First-principles data

Formula  System  Theory  Remark  Result
elementary step SiH* → H* + Si* on F/Ru(0001) (F precoverage 11.8 nm⁻²)  cell cross-section 1.02 nm^2  harmonic transition-state theory on RPBE//rev-vdW-DF2  an adsorbed state may be short-lived; only an estimate, as no saddle converged  200 °C forward rate constant, log10(k/s⁻¹) 3.8; 300 °C forward rate constant, log10(k/s⁻¹) 5.4; 400 °C forward rate constant, log10(k/s⁻¹) 6.6
dissociation of adsorbed CH2CCH into adsorbed CHCCH and H on Mo(111)  -  harmonic transition-state theory on optB88-vdW//rev-vdW-DF2  the same calculation in rev-vdW-DF2 missed its lab check on barriers  200 °C forward rate constant, log10(k/s⁻¹) 6.6; 300 °C forward rate constant, log10(k/s⁻¹) 7.8; 400 °C forward rate constant, log10(k/s⁻¹) 8.6; 300 °C reverse rate constant per site at unit coverages, log10(k/s⁻¹) 5.8